Computed values

the reaction Ir(hfac)(CO)2* → Ir(CO)2* + hfac* on Ir(211) precovered with 5.5 CH3 per nm² (1.82 nm² cell, hfac: hexafluoroacetylacetonate) was studied in rev-vdW-DF2, where its TS Ir···O distance (bond cleavage) equals 3.01 Å, its transition-state imaginary-mode wavenumber with immobile slab atoms, sign dropped equals 75 cm^-1, its net Bader charge of the adsorbate at the transition state equals -0.93 e and its ΔE_ZPE‡ for the forward reaction equals -0.02 eV.